Crystal; Case; Theory; Remark; Result
the reaction MoO2Cl* → MoOCl* + O* on Mo(110); -; optB88-vdW//rev-vdW-DF2; this method puts whole depositions too far uphill; energy change of the surface reaction, each species adsorbed on its own -0.64 eV
bare Ru(0001) slab; "reaction Ru(chd)(CO)3 → Ru(chd)(CO)2* + CO* (Ru(chd)(CO)3 = tricarbonyl(1,3-cyclohexadiene)ruthenium) at a full inhibitor layer of 3-hexyne (bound by hexyne → C6H9* + ½ H2; 3.2 per nm²), less one molecule per cell,, cell footprint 1.57 nm²"; r2SCAN+rVV10; "not checked against measurements; other bonds change too; the inhibitors move aside, over an unknown barrier"; E(adsorbed products) − E(separated reactants) -2.61 eV
non-crystalline SiO2 bearing 4.1 fluorine atoms per nm²; etch step (*O)2SiF2 + HF(g) + NH3(g) → (*O)SiF3 + *OH + NH3(g) (HF breaking the Si-O back bond, with NH3 as the proton's relay), reacting Si: initial d(Si-F) = 1.56, 1.58 Å, d(Si-O) = 1.60, 1.61 Å, 1.61 Å bond broken, 1.45 nm² supercell; HSE06-D3(BJ)//r2SCAN+rVV10 with a CCSD(T) cluster correction; "not checked against measurements; one patch of a glass that a learned potential made; one site of one small amorphous model; the surface is metastable, as it has a lower form"; "ΔE (separated reactants → separated products) -0.30 eV; E(adsorbed products) − E(separated reactants) -0.98 eV; energy required to desorb the volatile reaction product 0.67 eV"
amorphous HfO2 with 6.7 OH/nm²; "reaction O-H* + HfCp(NMe2)3 → O-Hf(C5H5)(NMe2)2* + HNMe2 (HfCp(NMe2)3 = (cyclopentadienyl)tris(dimethylamido)hafnium) at a full inhibitor layer of 3-hexyne (bound by hexyne + H* → C6H11*; 2.5 per nm²), less one molecule per cell,, cell footprint 1.19 nm²"; HSE06-D3(BJ)//r2SCAN+rVV10; "not checked against measurements; a spectator ligand has slipped on or left its metal; one patch of a glass that a learned potential made"; E(adsorbed products) − E(separated reactants) -1.07 eV